First-principles data

Formula  Symmetry  System  Method  Remark  Result
Cs2Sb2STe2Se  P1  on the lattice of Rb2Sb2STe2Se  r²SCAN+SOC  -  theoretical band gap 1.3 eV
ZnPtV₄  P4/mmm  -  PET-OMat-S (machine-learned potential)  -  elastic constant C11 314.9 GPa; elastic constant C12 98.37 GPa; elastic constant C13 129.4 GPa; elastic constant C33 240.6 GPa; elastic constant C44 19.95 GPa
Sr4Au4InAg3  P1  -  r²SCAN  -  volume 25 Å³ per atom
B4P2AsSb  P-4m2  -4.5% uniaxial strain along [001]  PET-MAD-S 1.6 (machine-learned potential)  -  volume 13 Å³ per atom
Sc₅BN₆  P2/m  -  MACE-MPA-0 (machine-learned potential)  without LO-TO splitting  highest zone-center phonon frequency 673 cm⁻¹
Al₄InSb₅  Imm2  -  r²SCANh  -  theoretical smallest direct gap 1.889 eV
SiO2  P21/c  +1.5% biaxial strain in the (100) plane  r²SCAN  -  strain normal to the (100) plane -0.977 %
Zr₂As  I4/mmm  +2% strain applied along the [001] axis  r²SCAN  without LO-TO splitting  highest zone-center phonon frequency 287 cm⁻¹
K2Te  Fm-3m  +1.5% uniaxial strain along [001]  r²SCAN  without LO-TO splitting  highest zone-center phonon frequency 113 cm⁻¹
SnAg₂BeTe₃Se  P1  -  PET-OMAD-S (machine-learned potential)  without LO-TO splitting  highest zone-center phonon frequency 461 cm⁻¹
SnAlAg₂Ba  Imm2  -  r²SCAN-L  -  density of states within about 0.2 eV of the Fermi level 0.420 states/eV per atom
Co₃YB₂  P6/mmm  under 10 GPa pressure  PBEsol  -  lowest optical phonon at the zone centre (negative if imaginary) 173.6 cm⁻¹